At the PBE0 level, NaScTi2O6 [R3] shows a magnetic moment of 0.00 μB per atom. At the Boltzmann equation in r²SCAN level, CuZn2Au3Si2Te8 [P-4] shows a share of the lattice thermal conductivity that is tunnelling between modes at 300 K by the Boltzmann equation in r2SCAN of 36.72 %, a mean width of the phonons, as a share of their frequency, at 300 K by the Boltzmann equation in r2SCAN of 6.87 % and a mean lattice thermal conductivity at 300 K by the Boltzmann equation in r2SCAN of 0.35 W/(m K).